First-principles data

Q: What does DFT (r2SCAN) give for Sc8C3N (space group R-3m)?
A: The elastic modulus c11 is 231 GPa, the elastic modulus c12 is 58.8 GPa, the elastic modulus c13 is 27.2 GPa, the elastic modulus c33 is 172 GPa, the elastic modulus c44 is 34.4 GPa and the elastic modulus c14 is 11.1 GPa.